First-principles data

RPBE + defect scattering theory gives off-center N_Si in nickel disilicide (NiSi₂) (Fm3̄m) (remark: not checked against measurements; the real crystal may never be dilute in its defects; a host atom left its site as it relaxed) a specific residual resistivity (dilute limit) of 24.0 μΩ cm per at.%.
HSE06-D3//r²SCAN+rVV10 predicts that fluorinated α-Al₂O₃(0001) (5.1 nm⁻² terminal F, 5.1 nm⁻² bridging F) with adsorbed H₂S (not dissociated, surface concentration 0.73E14 cm-2) (remark: not checked against measurements) has an adsorption energy (negative if bound) of -0.67 eV.
transition-state theory on HSE06-D3(BJ)//r²SCAN+rVV10 predicts that the reaction OH* + aniline → NHPh* + H2O on β-Si3N4(0001) with 6.0 OH and 6.0 NH per nm² (1.50 nm² cell, gas at 10 Pa) (remark: r2SCAN+rVV10 missed its lab check on sticking probabilities; the slab has a lower form) has a log10 of the net rate per site in s⁻¹ at 150 °C, for this reaction in the absence of competing ones of -23.2, a log10 of the net rate per site in s⁻¹ at 250 °C, for this reaction in the absence of competing ones of -19.0, a log10 of the net rate per site in s⁻¹ at 350 °C, for this reaction in the absence of competing ones of -16.2 and a log10 of the net rate per site in s⁻¹ at 450 °C, for this reaction in the absence of competing ones of -14.1.
ωB97M-V//PBE0-D3(BJ) predicts that the gas-phase reaction GeI4 + NH3 → GeI3(NH2) + HI (remark: not checked against measurements) has a ΔH_298K for the reaction of 59.4 kJ/mol, a ΔG_r at 298 K and 1 bar of 52 kJ/mol, a ΔG_r at 500 K and 1 bar of 45 kJ/mol and a ΔG_r at 700 K and 1 bar of 37 kJ/mol.
B2GP-PLYP-D3(BJ)//ωB97X-D3(BJ) gives the gas-phase dissociation CH3CO → CMe + O (parent molecule: acetyl radical) (remark: not checked against measurements) a dissociation energy at 0 K of 7.80 eV.
r²SCAN-D4/SMD//B3LYP-D4 predicts that the breaking of the Ge-Si bond in a cluster model of SiGe, GeH(SiH₃)F-SiH₃, on reaction with OH⁻ in the aqueous phase (associative attack at 1 molar etchant, with 3 more water molecules included explicitly) (remark: this method missed its lab check) has a Gibbs free energy of the reactant complex relative to the separated reactants at 25 °C of 30.7 kJ/mol, a ΔG for forming the first intermediate, an adduct, from the separate reactants at 25 °C of -8.7 kJ/mol, a Gibbs free energy of the second intermediate (bond cleaved, new group on the central atom) relative to the separated reactants at 25 °C of 85.1 kJ/mol, a Gibbs free energy of TS3 (H transfer) relative to the separated reactants at 25 °C of 82.8 kJ/mol and a relative Gibbs energy of the post-reaction complex (25 °C, separated reactants as zero) of -24.1 kJ/mol.
DD-PBE0 on HSE06 geometries predicts that a copper-on-hafnium substitution (Cu_Hf) in HZO (HfZrO₄) (Pc) (polar orthorhombic phase, alternating Hf/Zr (001) layers, charge state -2, S = 1/2, approximately C1 symmetry) has an integrated spin density summed over all Cu sites of 0.75 electrons, an integrated spin density summed over all Hf sites of 0.01 electrons, an integrated spin density summed over all O sites of 0.24 electrons and an integrated spin density summed over all Zr sites of 0.00 electrons.
HSE06 on r²SCAN geometries predicts that heavily silicon-doped GaN (P63mc, 6.25% of the gallium replaced, 2.7×10²¹ dopant atoms/cm³) (periodic charge-neutral doping, pristine r2SCAN lattice constants, SOC not included) (remark: not checked against measurements; the Fermi level is uncertain) has a Fermi level position with respect to the conduction band edge (E_F − E_c) of 1.918 eV.
RPBE//r²SCAN+rVV10 predicts that the etch step *RuO3 + *Cl → RuO3Cl(g) (the Ru is an adatom, and takes Cl from the terrace) on Ru(0001) with 1.0 Cl per nm² on its terrace (1.01 nm² cell) (remark: not checked against measurements; a structure isn't fully relaxed; its electronic state is in doubt; the open-shell product is less sure) has a desorption energy of the product molecule of 3.61 eV.
r²SCAN-D4/SMD//B3LYP-D4 predicts that Si–N bond rupture in the Si(OSiH₃)₃-NHSiH₃ cluster model of silicon oxynitride on acid hydrolysis by H₃O⁺ in aqueous medium (associative attack at 1 molar etchant, with 3 more water molecules included explicitly) (remark: this method missed its lab check) has a Gibbs free energy of the reactant complex relative to the separated reactants at 25 °C of 34.2 kJ/mol, a ΔG of TS1 for Si-O bond formation at 25 °C with respect to the separate reactants of 58.0 kJ/mol, a free energy of the adduct intermediate relative to the isolated reactants at 25 °C of 37.0 kJ/mol, a ΔG(separated reactants → TS2) for Si–N bond cleavage with transfer of hydrogen at 25 °C of 51.4 kJ/mol and a relative Gibbs energy of the post-reaction complex (25 °C, separated reactants as zero) of -25.2 kJ/mol.
HSE06 ΔSCF predicts that an O atom (bonded to 2 Si at 1.62 to 1.67 Å with an angle of 129°; 5.1 Å from the defect's centre; 0.8 Å into the amorphous SiO2 from the interface) at interstitial H (charge -1; 0.7 Å into the amorphous SiO2 from the interface) in a stack of SiO₂ on the (001) surface of Si₀.₇₅Ge₀.₂₅ constrained in plane to the silicon lattice (remark: atoms' shifts narrowly missed their lab check; one small model of the interface; the alloy is an ordered stand-in) has an O 1s core-level shift with respect to the mean binding energy in the interior of a-SiO₂ without the defect of -1.58 eV.
harmonic transition-state theory on optB88-vdW//rev-vdW-DF2 gives cyclo[C(CCH)CHCHCHCH]* fragmentation to cyclo[C(C)CHCHCHCH]* + CH* on the (110) surface of molybdenum (remark: the same calculation in rev-vdW-DF2 missed its lab check on barriers) a base-10 logarithm of the forward reaction rate constant in s⁻¹ at 200 °C of 1.9, a base-10 logarithm of the forward reaction rate constant in s⁻¹ at 300 °C of 4.0, a base-10 logarithm of the forward reaction rate constant in s⁻¹ at 400 °C of 5.4 and a log10 of the site-normalized backward rate constant in s⁻¹ at unit coverages, 300 °C of 2.6.
scalar-relativistic CCSD(T) predicts that an isolated pair of neutral Cs and Hg atoms (lowest electronic state found, relative to the separate atoms) (remark: not checked against measurements) has a V(r = 0.45 Å) of 6479.3 eV, a V(r = 0.5 Å) of 4708.3 eV, a V(r = 0.6 Å) of 2644.7 eV, a V(r = 0.7 Å) of 1539.7 eV, a V(r = 0.8 Å) of 941.9 eV and a V(r = 0.9 Å) of 593.8 eV.
detailed balance with unit sticking on rev-vdW-DF2 gives CH₃C(CH₂)CH₃ on Al-terminated RuAl(100) (remark: this method missed its lab check on binding energies) a base-10 logarithm of the desorption rate constant in s⁻¹ at 200 °C of 8.7, a base-10 logarithm of the desorption rate constant in s⁻¹ at 300 °C of 10.2 and a base-10 logarithm of the desorption rate constant in s⁻¹ at 400 °C of 11.2.
harmonic transition-state theory on rev-vdW-DF2 predicts that the reaction SiHI(a) → SiI(a) + H(a) on δ-Ni₂Si(100), Ni termination, b < a < c axis convention (remark: this method missed its lab check on barriers) has a base-10 logarithm of the forward reaction rate constant in s⁻¹ at 200 °C of 11.2, a base-10 logarithm of the forward reaction rate constant in s⁻¹ at 300 °C of 11.6 and a base-10 logarithm of the forward reaction rate constant in s⁻¹ at 400 °C of 11.8.
r²SCAN+rVV10 predicts that a substrate-free ZrO₂ film with a thickness of 6 cation layers, cut parallel to the (001) plane of the polar Pca21 crystal (c as the polar axis, uptake of 1 H₂O per surface plus transfer of 1 H⁺ from the positive to the negative surface, cell area 27 Å²) (remark: not checked against measurements) has an average metal–oxygen bond distance for O bonded to 2 cations at the positively poled surface of 2.00 Å, an average Bader charge of 2-fold coordinated O on the positive polar surface of -1.29 e, an average metal–oxygen bond distance for O bonded to 4 cations at the positively poled surface of 2.22 Å, an average Bader charge of 4-fold coordinated O on the positive polar surface of -1.37 e, an average cation–OH bond length for 2-fold coordinated OH on the positive polar surface of 2.25 Å and an avg. Bader partial charge of OH (bound to 2 cations, positive polar surface) of -0.71 e.
HSE06 on r²SCAN geometries predicts that an H atom (neighbours Ga at 1.56 Å (which has 3 O), Zn at 1.98 Å (4 O), Zn at 2.03 Å (4 O); nearest O at 2.36 and 2.45 Å) at an O vacancy holding one H (charge 0; as H on metal; the missing O was bonded to 2 Ga and 2 Zn; nearest metals Zn at 1.8 Å, Ga at 1.9 Å, Zn at 2.2 Å, Ga at 2.3 Å and Ga at 3.2 Å) in amorphous Ga-Zn oxide (Ga:Zn = 5:1) (remark: not checked against measurements; a learned potential made the glass; this form is never the stable one in HSE06) has a ¹H isotropic hyperfine coupling constant of 9.3 MHz, a principal hyperfine parameter A_ii of ¹H (smallest in magnitude) of 8.1 MHz, a middle eigenvalue of the ¹H hyperfine matrix (ordered by magnitude) of 8.6 MHz and a ¹H A-tensor principal value (largest by absolute value) of 11.2 MHz.
binary-encounter-Bethe (BEB) theory on Hartree-Fock orbitals with an ωB97M-V threshold predicts that gaseous IrOBr3 (name: tribromooxoiridium) (remark: not checked against measurements; Hartree-Fock's electronic state may differ from DFT's) has a maximum total electron-impact ionization cross section of 16.7 Å² and an electron energy at the peak of the ionisation cross section of 70 eV.
r2SCAN meta-GGA gives Nb3S4 (P63/m) (r2SCAN structure) a ⟨v_F⟩ of 2.54 ×10⁵ m/s.
rev-vdW-DF2 on r²SCAN+rVV10 geometries gives the reaction Si-H + HF → Si-F + H2 of one molecule with one Si-H bond in hydrogenated amorphous silicon, with 10% H (modelled as H12Si108) (at one 1.5 Å bond picked for a low product, with the attacked Si bonded to 1 H and 3 Si, and the leaving H to 1 Si) (remark: barely checked against measurements; a learned potential made the glass; some cells of the glass have a lower form; probably about 0.2 eV too low, to judge by coupled cluster on molecules) a TS energy (relative to the isolated molecule and bare glass) of 0.98 eV.
RPBE gives the fcc Cu Σ13 (510)[001] symmetric tilt grain boundary containing O (1 solute atom per 0.98 nm²) (remark: only its sign in r2SCAN was checked against measurements) a ΔW_sep per solute atom (Rice-Wang), as-cleaved solute site, negative for embrittlement of -0.89 eV.
RPBE ΔSCF on r²SCAN+rVV10 geometries predicts that a C atom (bonded to 3 H and Si, and to Ta of the surface) of intact adsorbed SiMe2(NMe2)2 on structurally distorted (100)-oriented cubic TaN with a bare surface (adsorption density 0.65 nm⁻²) (remark: its lab check passed, but had no case like this; the thin slab distorts; the surface is metastable, as it has a lower form; partly dissociated, with a bond stretched by over 18%; the slab is probably too thin, so it may be 0.4 eV off) has a C 1s core-level binding energy (CLBE, Fermi-level reference, aligned to one measured peak) of 285.28 eV.
LAK on r²SCAN geometries gives GaAs:Te (F-43m, N_Te = 6.9×10²⁰ cm⁻³, 3.12% of As sites) (periodic charge-neutral doping, pristine r2SCAN lattice constants, SOC not included) (remark: the same calculation in HSE06 missed its lab check; the sampled k-points may miss some valleys) a Fermi energy measured from the top of the valence band of 2.005 eV, an increase in the optical gap ΔE_g,opt of 0.642 eV, a conduction-electron optical mass m_opt of 0.212 m₀ and a bare free-carrier plasmon energy of 2.11 eV.
rev-vdW-DF2 gives CH3NCH2 adsorbed on Ni/Si-terminated NiSi(111) a shortest adsorbate-to-substrate C–Si bond distance of 1.95 Å, a shortest adsorbate-to-substrate N–Si bond distance of 1.94 Å, an internal C-H bond length of the adsorbate of 1.10 Å and a largest C-N bond length inside the adsorbate of 1.51 Å.
RPBE gives the fcc Ir(111) / CsCl-type RhAl(110) junction (listed from the bottom up, matched at 15:8 surface cells, strained by up to 1.6%, close-packed rows parallel) (remark: the same calculation in r2SCAN missed its lab check; an idealized interface) a W_a for RhAl over Ir of 3.32 J/m2.
r²SCAN+rVV10//rev-vdW-DF2 gives an adlayer of CH3O on Si-terminated tetragonal MoSi2(112) (1.24 nm² cell) (remark: not checked against measurements; the surface itself rearranges) an E_f/adsorbate (mean) at 6.5 per nm², gas references CH₄, H₂O and H₂ of -0.09 eV, an E_f/adsorbate (mean) at 7.3 per nm², gas references CH₄, H₂O and H₂ of -0.04 eV and an E_f/adsorbate (mean) at 9.7 per nm², gas references CH₄, H₂O and H₂ of 0.19 eV.
optB88-vdW//r²SCAN+rVV10 gives dicarbonyl(cyclopentadienyl)cobalt adsorbed on a-SiO₂ (4.1 OH/nm²) (surface cell area 1.45 nm²) (remark: not checked against measurements; one patch of a glass that a learned potential made; the slab has a lower form) a molecular ΔE_ads (negative for binding) of -1.13 eV.
r2SCAN meta-GGA gives an O atom (bonded to 3 In and 1 Zn; 3.45 Å from the defect) at an O vacancy (charge +2; the missing O was bonded to 2 In and 1 Zn; nearest metals Zn at 2.0 Å, In at 2.3 Å, In at 2.6 Å, Ga at 3.2 Å and Zn at 3.3 Å) in amorphous mixed oxide of indium, gallium and zinc in the atomic proportions 3:1:2 (remark: not checked against measurements; a learned potential made the glass; without the cell's charged background, about 0.2 eV higher per unit of positive charge; with the core hole its sign may differ) an initial-state O 1s core-level binding energy shift relative to the O average in the defect-free film of 0.13 eV and a defect-induced initial-state shift in the O 1s binding energy of the same atom of 0.03 eV.
r2SCAN meta-GGA predicts that an In atom (bonded to 5 O at 2.05 to 2.32 Å) in amorphous InGaZnO₄ quenched at 270 K/ps (melt-quench model no. 6, without defects) (remark: such values missed their lab check, which had only other elements; a learned potential made the glass) has an indium-115 quadrupolar coupling C_Q of -253 MHz and an EFG asymmetry parameter η of 0.72.
PBEsol on r²SCAN+rVV10 geometries gives a P4mm PbZr₀.₅Ti₀.₅O₃(001) ferroelectric capacitor with IrO₂-terminated SrIrO₃(001) top and bottom electrodes in short circuit (17 cation planes thick, ending in PbO, ordered alloy, cubic perovskite SrIrO3 strained to fit the film, abrupt single-domain model) (remark: the same calculation in HSE06 missed its lab check; sensitive to spin) an electron Schottky barrier height with polarization pointing away from the interface of 1.60 eV, an n-type Schottky barrier with polarisation pointing towards the interface of 0.50 eV, a Φ_p (P pointing away from the interface) of 0.81 eV and a hole barrier height for polarization directed toward the interface of 1.91 eV.
r²SCAN+rVV10 predicts that wurtzite Ga0.75Sc0.25N with In on 12.5% of the cation sites (stress-free, one quasi-random Ga30Sc12In6N48 cell, single domain) (remark: not checked against measurements) has a piezoelectric coefficient e33 of 1.53 C/m2, a piezoelectric coefficient e31 of -0.54 C/m2, a piezoelectric coefficient e15 of -0.29 C/m2 and an effective e31 of a clamped film of -1.26 C/m2.
LAK on r²SCAN geometries predicts that an O atom (bonded to 1 In, 1 Ga and 2 Zn; 2.93 Å from the defect) at interstitial H (charge -1; as a hydroxyl; nearest metals Zn at 2.4 Å, In at 2.7 Å, Ga at 2.7 Å, Zn at 2.7 Å and In at 2.8 Å) in amorphous mixed oxide of indium, gallium and zinc in the atomic proportions 1:3:2 (remark: such values missed their lab check; a learned potential made the glass; metals trap two of the electrons, and in HSE06 such forms are almost never as stable as charge +1; includes a lasting rearrangement of the glass) has a ¹⁷O NMR quadrupolar coupling parameter C_Q of 2.78 MHz.